DFT results

- one In atom on free-standing monolayer GaS with one S vacancy in the upper face: HSE06+rVV10 on r2SCAN+rVV10 geometries (remark: the same calculation in r2SCAN+rVV10 missed its lab check) adsorption energy at the most stable site, relative to the isolated atom (positive = bound) 1.92 eV, energy at the penetration transition state, referenced to the free atom 0.84 eV, energy of the lowest-energy site referenced to the adatom on the pristine sheet -1.08 eV, saddle-point energy for permeation through the sheet, relative to an adatom on the pristine sheet 1.67 eV
- cubic Cu (space group Fm-3m), pair of substitutional Ru and Cl atoms on the Cu sublattice, 4.49 Å pair in a 108-site cell, parent sites 4.37 Å apart, 2 host atoms common to both first shells: r2SCAN (remark: this method missed its lab check on indium's pairs in Cu and Ag; the interaction reaches far, so further shells and periodic images may matter) E_bind (> 0 attractive, < 0 repulsive) 0.078 eV
- In adatom on free-standing 1H-phase MoS2 monolayer with three missing S columns about a single ring: RPBE on r2SCAN+rVV10 geometries (remark: the same calculation in r2SCAN+rVV10 missed its lab check) adsorption energy at the most stable site, relative to the isolated atom (positive = bound) 2.71 eV, energy at the penetration transition state, referenced to the free atom 0.25 eV, energy of the lowest-energy site referenced to the adatom on the pristine sheet -2.04 eV, saddle-point energy for permeation through the sheet, relative to an adatom on the pristine sheet 0.92 eV
- Au adatom on free-standing 1L 1H-MoS2 with a MoS6 nanopore (one Mo and all six S bonded to it absent): RPBE on r2SCAN+rVV10 geometries (remark: the same calculation in r2SCAN+rVV10 missed its lab check; the empty opening is metastable) adsorption energy at the most stable site, relative to the isolated atom (positive = bound) 4.85 eV, energy of the lowest-energy site referenced to the adatom on the pristine sheet -4.52 eV
- single Ag atom on unsupported graphene with a six-carbon hole (one ring) functionalized with H, one per rim atom on all 6 rim atoms: r2SCAN+rVV10 (remark: this method missed its lab check) adsorption energy at the most stable site, relative to the isolated atom (positive = bound) 0.44 eV, energy at the penetration transition state, referenced to the free atom 0.86 eV, ΔE at the most stable site vs. bulk Ag 2.72 eV, transition-state energy for passing through the sheet, relative to bulk Ag 4.02 eV, energy of the lowest-energy site referenced to the adatom on the pristine sheet -0.17 eV, saddle-point energy for permeation through the sheet, relative to an adatom on the pristine sheet 1.13 eV
- Sr adatom on free-standing 1L 1H-MoS2 with a MoS6 nanopore (one Mo and all six S bonded to it absent): r2SCAN+rVV10 (remark: this method missed its lab check; the empty opening is metastable) adsorption energy at the most stable site, relative to the isolated atom (positive = bound) 5.69 eV, energy at the penetration transition state, referenced to the free atom -4.34 eV, ΔE at the most stable site vs. bulk Sr -3.71 eV, transition-state energy for passing through the sheet, relative to bulk Sr -2.36 eV, energy of the lowest-energy site referenced to the adatom on the pristine sheet -3.96 eV, saddle-point energy for permeation through the sheet, relative to an adatom on the pristine sheet -2.61 eV
- one V atom on free-standing monolayer 1H-MoS2 with O in place of one S of the upper face: HSE06+rVV10 on r2SCAN+rVV10 geometries (remark: the same calculation in r2SCAN+rVV10 missed its lab check) adsorption energy at the most stable site, relative to the isolated atom (positive = bound) 2.50 eV, energy at the penetration transition state, referenced to the free atom 0.17 eV, energy of the lowest-energy site referenced to the adatom on the pristine sheet -0.49 eV, saddle-point energy for permeation through the sheet, relative to an adatom on the pristine sheet 2.18 eV
- one tantalum atom on an unsupported InSe monolayer with one selenium vacancy on the upper side: r2SCAN+rVV10 (remark: this method missed its lab check; a lower state that displaces an atom of the sheet isn't counted) adsorption energy at the most stable site, relative to the isolated atom (positive = bound) 4.99 eV, ΔE at the most stable site vs. bulk Ta 3.31 eV, energy of the lowest-energy site referenced to the adatom on the pristine sheet -0.47 eV
- one magnesium atom on an unsupported GaSe monolayer with one selenium vacancy on the upper side: HSE06+rVV10 on r2SCAN+rVV10 geometries (remark: the same calculation in r2SCAN+rVV10 missed its lab check) adsorption energy at the most stable site, relative to the isolated atom (positive = bound) 2.04 eV, energy at the penetration transition state, referenced to the free atom -0.15 eV, energy of the lowest-energy site referenced to the adatom on the pristine sheet -1.85 eV, saddle-point energy for permeation through the sheet, relative to an adatom on the pristine sheet 0.05 eV
- cubic Al (space group Fm-3m), interstitial-substitutional O-P pair (P on the Al site), 108-atom host supercell: PBEsol on rescaled r2SCAN geometries (remark: not checked against measurements; takes r2SCAN's k-mesh correction, which is too large for this functional) binding energy of the lowest-energy configuration found (positive = attractive) 0.094 eV
- single Rh adatom on suspended single-layer 1H-MoS2 containing one S vacancy in its upper face, at 2% biaxial tension: HSE06+rVV10 on r2SCAN+rVV10 geometries (remark: the same calculation in r2SCAN+rVV10 missed its lab check) adsorption energy at the most stable site, relative to the isolated atom (positive = bound) 4.69 eV, energy at the penetration transition state, referenced to the free atom -1.46 eV, energy of the lowest-energy site referenced to the adatom on the pristine sheet -1.94 eV, saddle-point energy for permeation through the sheet, relative to an adatom on the pristine sheet 1.29 eV
- one Ir atom on a free-standing 1H-WSe2 sheet with a WSe3 vacancy complex cut from the top side, three Se neighbours of the missing W being absent: RPBE on r2SCAN+rVV10 geometries (remark: the same calculation in r2SCAN+rVV10 missed its lab check) adsorption energy at the most stable site, relative to the isolated atom (positive = bound) 6.99 eV, energy at the penetration transition state, referenced to the free atom -7.03 eV, energy of the lowest-energy site referenced to the adatom on the pristine sheet -5.14 eV, saddle-point energy for permeation through the sheet, relative to an adatom on the pristine sheet -5.19 eV
- one Mo adatom on a free-standing one-layer h-BN sheet with a single B vacancy whose 3 rim atoms are O in place of the host atoms: r2SCAN+rVV10 (remark: this method missed its lab check) adsorption energy at the most stable site, relative to the isolated atom (positive = bound) 0.33 eV, energy at the penetration transition state, referenced to the free atom 2.93 eV, ΔE at the most stable site vs. bulk Mo 5.66 eV, transition-state energy for passing through the sheet, relative to bulk Mo 8.92 eV, energy of the lowest-energy site referenced to the adatom on the pristine sheet -0.08 eV, saddle-point energy for permeation through the sheet, relative to an adatom on the pristine sheet 3.18 eV
- single V atom on a pristine 2D GaS sheet, one monolayer thick and freestanding: HSE06+rVV10 on r2SCAN+rVV10 geometries (remark: the same calculation in r2SCAN+rVV10 missed its lab check) adsorption energy at the most stable site, relative to the isolated atom (positive = bound) 2.00 eV, energy at the penetration transition state, referenced to the free atom -0.41 eV
- one K atom on free-standing monolayer 1H-MoS2 with two neighbouring S vacancies in the upper face: r2SCAN+rVV10 (remark: this method missed its lab check) adsorption energy at the most stable site, relative to the isolated atom (positive = bound) 3.05 eV, energy at the penetration transition state, referenced to the free atom 6.39 eV, ΔE at the most stable site vs. bulk K -2.13 eV, transition-state energy for passing through the sheet, relative to bulk K 7.31 eV, energy of the lowest-energy site referenced to the adatom on the pristine sheet -1.11 eV, saddle-point energy for permeation through the sheet, relative to an adatom on the pristine sheet 8.33 eV
- one Ag atom on free-standing monolayer 1H-MoS2 with O in place of both S atoms of one column: RPBE on r2SCAN+rVV10 geometries (remark: the same calculation in r2SCAN+rVV10 missed its lab check) adsorption energy at the most stable site, relative to the isolated atom (positive = bound) 0.09 eV, energy at the penetration transition state, referenced to the free atom 6.44 eV, energy of the lowest-energy site referenced to the adatom on the pristine sheet 0.07 eV, saddle-point energy for permeation through the sheet, relative to an adatom on the pristine sheet 6.59 eV
- one Y atom on free-standing monolayer 1H-MoSe2 with one Se vacancy in the upper face: RPBE on r2SCAN+rVV10 geometries (remark: the same calculation in r2SCAN+rVV10 missed its lab check) adsorption energy at the most stable site, relative to the isolated atom (positive = bound) 4.73 eV, energy at the penetration transition state, referenced to the free atom 0.25 eV, energy of the lowest-energy site referenced to the adatom on the pristine sheet -3.33 eV, saddle-point energy for permeation through the sheet, relative to an adatom on the pristine sheet 1.64 eV
- single Ti atom on freestanding pristine monolayer 1T-PtS2: rev-vdW-DF2 on r2SCAN+rVV10 geometries (remark: the same calculation in r2SCAN+rVV10 missed its lab check) adsorption energy at the most stable site, relative to the isolated atom (positive = bound) 6.50 eV
- one Al atom on a free-standing 1H-WSe2 sheet with a WSe3 vacancy complex cut from the top side, three Se neighbours of the missing W being absent: RPBE on r2SCAN+rVV10 geometries (remark: the same calculation in r2SCAN+rVV10 missed its lab check) adsorption energy at the most stable site, relative to the isolated atom (positive = bound) 3.69 eV, energy at the penetration transition state, referenced to the free atom -2.04 eV, energy of the lowest-energy site referenced to the adatom on the pristine sheet -3.31 eV, saddle-point energy for permeation through the sheet, relative to an adatom on the pristine sheet -1.66 eV
- one Rh atom on free-standing monolayer 1H-WS2 with O in place of one S of the upper face: HSE06+rVV10 on r2SCAN+rVV10 geometries (remark: the same calculation in r2SCAN+rVV10 missed its lab check) adsorption energy at the most stable site, relative to the isolated atom (positive = bound) 2.38 eV, energy at the penetration transition state, referenced to the free atom 2.31 eV, energy of the lowest-energy site referenced to the adatom on the pristine sheet 0.00 eV, saddle-point energy for permeation through the sheet, relative to an adatom on the pristine sheet 4.70 eV
- isolated Na atom on free-standing monolayer 1H-MoS2 containing a tilt grain boundary of misorientation angle 21.8° made of 5- and 7-membered rings with Mo-Mo homoelemental bonds: rev-vdW-DF2 on r2SCAN+rVV10 geometries (remark: the same calculation in r2SCAN+rVV10 missed its lab check) adsorption energy at the most stable site, relative to the isolated atom (positive = bound) 2.57 eV, energy at the penetration transition state, referenced to the free atom 2.14 eV, energy of the lowest-energy site referenced to the adatom on the pristine sheet -1.39 eV, saddle-point energy for permeation through the sheet, relative to an adatom on the pristine sheet 3.32 eV
- Ag (space group Fm-3m), In-Pt pair (In on Ag's site and Pt on Ag's site), 108-site supercell, 2.78 Å apart, on lattice sites 2.90 Å apart, sharing 4 host neighbours: PBEsol on rescaled r2SCAN geometries (remark: the same calculation in r2SCAN missed its lab check on indium's pairs in Cu and Ag) E_bind (> 0 attractive, < 0 repulsive) 0.113 eV
- Ni on free-standing pristine graphene under +2% biaxial strain (tensile): rev-vdW-DF2 on r2SCAN+rVV10 geometries (remark: the same calculation in r2SCAN+rVV10 missed its lab check) adsorption energy at the most stable site, relative to the isolated atom (positive = bound) 1.72 eV, energy at the penetration transition state, referenced to the free atom 5.30 eV
- W adatom on free-standing 1H-phase MoS2 monolayer with three missing S columns about a single ring: HSE06+rVV10 on r2SCAN+rVV10 geometries (remark: the same calculation in r2SCAN+rVV10 missed its lab check; a lower state that displaces an atom of the sheet isn't counted) adsorption energy at the most stable site, relative to the isolated atom (positive = bound) 7.11 eV, energy of the lowest-energy site referenced to the adatom on the pristine sheet -5.27 eV
- one Cs atom on free-standing pristine monolayer 1T-ZrS2: rev-vdW-DF2 on r2SCAN+rVV10 geometries (remark: the same calculation in r2SCAN+rVV10 missed its lab check) adsorption energy at the most stable site, relative to the isolated atom (positive = bound) 3.02 eV
- single Pd atom on a pristine 2D GaS sheet, one monolayer thick and freestanding: rev-vdW-DF2 on r2SCAN+rVV10 geometries (remark: the same calculation in r2SCAN+rVV10 missed its lab check) adsorption energy at the most stable site, relative to the isolated atom (positive = bound) 2.98 eV, energy at the penetration transition state, referenced to the free atom -1.48 eV
- lone indium atom on a free-standing one-layer 1T-TiS2 membrane with one missing S atom in the top face: rev-vdW-DF2 on r2SCAN+rVV10 geometries (remark: the same calculation in r2SCAN+rVV10 missed its lab check) adsorption energy at the most stable site, relative to the isolated atom (positive = bound) 2.82 eV, energy at the penetration transition state, referenced to the free atom 0.01 eV, energy of the lowest-energy site referenced to the adatom on the pristine sheet 0.08 eV, saddle-point energy for permeation through the sheet, relative to an adatom on the pristine sheet 2.91 eV
- lone niobium atom on a free-standing one-layer 1H-MoS2 membrane with a small pore of two neighbouring missing S columns: r2SCAN+rVV10 (remark: this method missed its lab check; a lower state that displaces an atom of the sheet isn't counted) adsorption energy at the most stable site, relative to the isolated atom (positive = bound) 6.34 eV, ΔE at the most stable site vs. bulk Nb 0.43 eV, energy of the lowest-energy site referenced to the adatom on the pristine sheet -3.68 eV
- one Sr atom on free-standing monolayer h-BN with a six-atom hole (one ring): rev-vdW-DF2 on r2SCAN+rVV10 geometries (remark: the same calculation in r2SCAN+rVV10 missed its lab check) adsorption energy at the most stable site, relative to the isolated atom (positive = bound) 5.65 eV, energy of the lowest-energy site referenced to the adatom on the pristine sheet -5.43 eV
- lone V atom on a one-layer-thick, defect-free h-BN membrane without a substrate: rev-vdW-DF2 on r2SCAN+rVV10 geometries (remark: the same calculation in r2SCAN+rVV10 missed its lab check) adsorption energy at the most stable site, relative to the isolated atom (positive = bound) 0.77 eV, energy at the penetration transition state, referenced to the free atom 3.85 eV
- one Ti atom on free-standing graphene with a divacancy rebuilt as three pentagons and three heptagons: HSE06+rVV10 on r2SCAN+rVV10 geometries (remark: the same calculation in r2SCAN+rVV10 missed its lab check) adsorption energy at the most stable site, relative to the isolated atom (positive = bound) 3.74 eV, energy at the penetration transition state, referenced to the free atom 0.44 eV, energy of the lowest-energy site referenced to the adatom on the pristine sheet -2.40 eV, saddle-point energy for permeation through the sheet, relative to an adatom on the pristine sheet 1.78 eV
- one Ir atom on a perfect hexagonal SiO2 bilayer sheet without a substrate: rev-vdW-DF2 on r2SCAN+rVV10 geometries (remark: the same calculation in r2SCAN+rVV10 missed its lab check) adsorption energy at the most stable site, relative to the isolated atom (positive = bound) 1.59 eV